DFT results

the intermediate in the aqueous cleavage of the Si-H bond of Si-H at a corner of a ten-atom cage cut from silicon and capped with H, as on a (111) face (a cluster model of silicon) by F⁻ with NH4⁺, 3 further explicit waters, etchant at 1 mol/L, its parts already together, associative path; at this point: adduct by B3LYP-D4/C-PCM -> d(Si–H) for the bond to the leaving group 1.493 Å, Si–F bond distance (new bond) 1.880 Å, angle of the new bond relative to the bond to the leaving group 88 deg
carbon-doped InSb (F-43m) with a dopant concentration of 9.0×10²⁰ atoms/cm³ (6.25% of the indium replaced), periodic impurities in the neutral charge state, lattice vectors from r2SCAN+rVV10 before doping by DFT-r2SCAN (remark: not checked against measurements) -> mean stress-free linear lattice strain -1.171 %, dopant lattice expansion coefficient β = (Δa/a)/N -12.98 Å3, calculated strain-only band gap change ΔEg on doping 0.214 eV
HfO2 in Pca21, F on O's site next to Y on Hf's site, in its lowest form at each charge by DFT-r2SCAN (remark: the supercell may bias an open shell's anisotropy; not checked against measurements) -> slope of defect formation energy vs. (001) biaxial tensile strain, charge state +1, Fermi level at VBM -113 meV/%, dE^f/dε under [100] uniaxial tension, charge state +1, EF = EV -19 meV/%
ordered Hf0.5Zr0.5O2 in Pc, complex formed by La at the Hf position and La at the Zr position (La_Hf–La_Zr), atomically ordered alloy, global-minimum geometry for each charge state q by DFT-r2SCAN (remark: not checked against measurements) -> algebraically smallest eigenvalue of Pij, the elastic dipole tensor, in the 0 charge state (positive if the crystal expands) 30.3 eV, intermediate eigenvalue of the elastic dipole tensor in charge state 0 (positive for lattice expansion) 40.2 eV, largest principal value of the elastic dipole tensor in charge state 0 (positive for lattice expansion) 47.2 eV
bare NiAl(110), ordered monolayer of the thiol C12H23F3S (R-SH → RS* + ½ H2, R = 12,12,12-trifluorododecyl) by optB88-vdW on rev-vdW-DF2 geometries (remark: this kind of calculation missed its lab check) -> surface coverage that minimizes the energy per molecule (out of 2.89, 3.46 and 4.33) 2.89 molecules/nm²
Ga-Zn-O in the amorphous phase (Ga:Zn at. ratio 1:1), Ga atom (bonded to 5 O; 3.27 Å from the defect) at an O vacancy holding one H (charge +1; as H on metal; the missing O was bonded to 1 Ga and 3 Zn; nearest metals Zn at 2.0 Å, Zn at 2.0 Å, Ga at 2.1 Å, Zn at 2.1 Å and Ga at 3.2 Å) by HSE06 on r2SCAN geometries (remark: such values missed their lab check; a learned potential made the glass) -> ⁷¹Ga NMR quadrupolar coupling parameter C_Q -25.2 MHz
gas-phase reaction between NbF5 and SiHCl yielding the insertion product Nb(SiHClF)F4 by collision theory for hard spheres 5 Å across (remark: not checked against measurements; no saddle was found, and the real rate may be far lower; may be far slower at low pressure) -> log10 of an upper limit on the rate constant (cm³ molecule⁻¹ s⁻¹) at 100 °C in the high-pressure limit -9.5, log10 of an upper limit on the rate constant (cm³ molecule⁻¹ s⁻¹) at 200 °C in the high-pressure limit -9.4, log10 of an upper limit on the rate constant (cm³ molecule⁻¹ s⁻¹) at 300 °C in the high-pressure limit -9.4, log10 of an upper limit on the rate constant (cm³ molecule⁻¹ s⁻¹) at 400 °C in the high-pressure limit -9.4
Si_Al at the IrAl(110)/α-quartz SiO2(0001) coincidence interface with O-terminated SiO2, area per solute 1.27 nm², supercell with 10:6 surface cells, rotation angle 0°, in-plane strains in SiO2 of 1.4% and -0.6% by RPBE (remark: the same calculation in r2SCAN missed its lab check; an idealized interface, with no sites tried inside the SiO2; the partner has distorted; the conductor would break within itself first; the fracture surfaces are metastable; the bare oxygen-rich face may have a lower form) -> Rice-Wang strengthening energy per solute atom (positive = strengthening, negative = embrittling), solute remaining on the IrAl surface -0.51 eV
SiO2 on (1-100) GaN, Si atom (bonded to 4 O at 1.59 to 1.85 Å; 2.7 Å from the defect's centre; 5.6 Å into the amorphous SiO2 from the interface) at an O vacancy (charge +2; 5.5 Å into the amorphous SiO2 from the interface) in a stack by HSE06 ΔSCF (remark: atoms' shifts narrowly missed their lab check; one small model of the interface; the frozen core made Si's shifts 12% too large in test molecules) -> ΔEB(Si 2p) relative to the same atom in the defect-free system 2.56 eV
cubic diamond (carbon), complex formed by a Sn substitutional and the vacancy (Sn_C–V_C), charge +1, spin 1/2, about C2h symmetry, nucleus: C with 4 C at 1.54 to 1.55 Å, 2.41 Å from the atom with the most spin, mean of 2 alike by r2SCAN on HSE06 geometries -> Voronoi atomic spin population ρ 0.019 electrons
hydroxylated α-Al2O3(0001) (15.3 bridging OH nm⁻²), reaction O-H* + Al(acac)3 → O-Al(acac)2* + Hacac (first ligand exchange), 1.37 nm² supercell by HSE06-D3(BJ)//r2SCAN+rVV10 (remark: crowded by its periodic images; other bonds change too) -> calculated gap between the highest occupied and lowest unoccupied levels of the thin slab at the transition state (surface states included) 4.12 eV
InGaZnO4 in P2/m, W on In's site next to a vacancy of Ga, with its cations ordered, on the In site with 6 O neighbours at a mean 2.19 Å, net spin 1 μB at charge +1 and 0 μB at charge 0, in a metastable form at charge +1 by DD-r2SCAN (remark: the same atoms are lower as another defect; such values missed their lab check) -> vertical optical emission energy, conduction band to defect, charge +1 before capture 1.19 eV, vertical optical transition energy for electron ionization at q = 0 3.55 eV, vertical emission energy for radiative hole capture at charge state 0 0.53 eV, E_abs for hole photoemission to the valence band from q = +1 (vertical) 2.89 eV
substrate-free Hf0.5Zr0.5O2 film with a thickness of 6 cation layers, cut parallel to the (100) plane of the polar Pca21 crystal, polar axis c, Hf and Zr in alternating planes, 1×2 cell, bare, doped with 2 Dy for Hf and 1 O vacancy per 51 Å² cell, dopants in the second cation layer at the face with the lower vacuum level before doping by PBEsol on r2SCAN+rVV10 geometries (remark: the same calculation in r2SCAN+rVV10 missed its lab check; the doped film is only metastable; the doped film is only metastable with the dopants in the middle; includes a rearrangement of a face with the dopants in the middle) -> E_seg(Dy) vs. slab center, negative means segregation is favored -0.064 eV per Dy
amorphous SiO2 surface carrying 4.1 × 10¹⁴ OH/cm², band of the O-H stretch of weakly hydrogen-bonded OH bonded to Hf and Si (one mode per cell) at the reacting site before the step O-H* + (O)2HfCl2* → (O)3HfCl* + HCl (earlier: HfCl4 binds at O-H and loses Cl as HCl, then the grafted group loses Cl as HCl to another O-H), cell area 1.5 nm² by DFT-PBEsol (remark: one small patch, and a learned potential made the glass) -> mean length of the bonds involved in the stretch 0.986 Å
Si0.5Ge0.5(100) with Si-bonded OH and Ge-bonded H on each dimer, placed on alternate sides of the row, recoil ejection of GeH from the surface, kick along the outward normal to the group GeH as a whole, which has 1 Ge-Ge and 2 Ge-Si bonds to the surface and whose Ge lies 2.12 Å below the highest atom, 1.22 nm² cell at 0 K, one trajectory after a recoil of 8.166 eV, the departing fragment being the kicked atoms with any ligands that hung on them, less any that have broken away by r2SCAN molecular dynamics -> spin moment integrated in the departing fragment's atomic spheres at 144.74 fs 0.74 μB, spin moment integrated in the departing fragment's atomic spheres at 182.16 fs 0.76 μB
In-Ga-O in the amorphous phase (In:Ga at. ratio 3:1), O atom (bonded to 3 In; to 4 In without the defect; 2.77 Å from the defect) at an O vacancy holding one H (charge +1; as H on metal; the missing O was bonded to 4 In; nearest metals In at 1.9 Å, In at 2.3 Å, In at 2.6 Å, In at 2.8 Å and In at 3.3 Å) by HSE06 on r2SCAN geometries (remark: such values missed their lab check; a learned potential made the glass) -> C_Q(¹⁷O) 4.59 MHz
molybdenum phosphide (MoP) in P-6m2, Fe diffusion via vacancies, on the Mo sublattice, in a pair with one Mo vacancy by optB86b-vdW on r2SCAN geometries (remark: not checked against measurements) -> vacancy–solute binding energy, positive for attraction 0.05 eV
amorphous Ni54Al36O10, melt-quenched by r2SCAN on PBEsol geometries (remark: its elements have begun to separate, so it may depend on the cell's size; a learned potential made the glass) -> rough fraction of the site-projected N(EF) on Ni sites 95 %, rough fraction of the site-projected N(EF) on Al sites 4 %, rough fraction of the site-projected N(EF) on O sites 1 %
dissociation of adsorbed Rh(CH2CHCH2)3 into adsorbed Rh(CH2CHCH2)2(CH2CHCH) and H on Rh(111) by r2SCAN+rVV10//rev-vdW-DF2 (remark: the same calculation in rev-vdW-DF2 missed its lab check; the barrier may be far too high, as the path may not begin at the reactant's lowest pose; it probably has a faster way to split; the slab's lower magnetic state isn't used) -> transition-state energy relative to the adsorbed reactant 1.22 eV
the first transition state in the aqueous cleavage of the Si-O bond of Si(CH3)2(OH)-OSi(OH)3 (a cluster model of a low-k organosilicate) by H3PO4 with H3O⁺, 3 further explicit waters, etchant at 1 mol/L, its parts already together, associative path; at this point: Si-O forms by B3LYP-D4/C-PCM -> d(Si–O) for the bond to the leaving group 1.648 Å, imaginary frequency (absolute value) 104 1/cm, interatomic distance r(Si-O) for the developing bond 2.320 Å, entering group–reaction centre–leaving group angle 83 deg
the gas-phase dissociative electron attachment e⁻ + W(PF3)4 → W(PF3)3⁻ + PF3 by ωB97M-V//ωB97X-D3(BJ) (remark: not checked against measurements) -> thermodynamic threshold (T = 0 K) -0.43 eV
beta-Si3N4 in P63/m, Hg on Si's site, charge -1, spin 1/2, about Cs symmetry, nucleus: Si with 4 N at 1.66 to 1.75 Å, 4.17 Å from the atom with the most spin, mean of 2 alike by DFT-HSE06 (remark: the isotropic part lacks core polarization) -> ²⁹Si isotropic hyperfine coupling constant 2.81 MHz, ²⁹Si anisotropic HFCC A_aniso (A∥ = A_iso + 2A_aniso) -0.61 MHz
the reactant complex of the gas-phase ligand exchange WH2Cl3 + AlH3 → WH3Cl2 + AlH2Cl, doublet by ωB97M-V//ωB97X-D3(BJ) (remark: not checked against measurements; a structure keeps a stray imaginary mode; strong spin-orbit coupling is left out) -> H_rel (298 K, separated reactants as zero) -113.7 kJ mol⁻¹
short-circuited Pt(111)/wurtzite AlN(0001)/Pt(111) capacitor, 8 cation planes thick, fcc Pt strained to fit the film, abrupt single-domain model, with 1/3 N removed for each outermost cation at its top interface, polarized toward the top interface by LDA on r2SCAN+rVV10 geometries (remark: not checked against measurements; an electrode reconstructed; an electrode reconstructed in the reference capacitor; includes any change in the interface's reconstruction) -> energy change from the stoichiometric interface (relative to N2 at 0 K, uncorrected) 3.21 eV per N removed